DFT results

## LiSn2VO6 in No. 14
r²SCAN+U results
spontaneous magnetization: 0.00 T
energy of the lowest non-ferromagnetic order relative to the ferromagnetic state: -1 meV per magnetic atom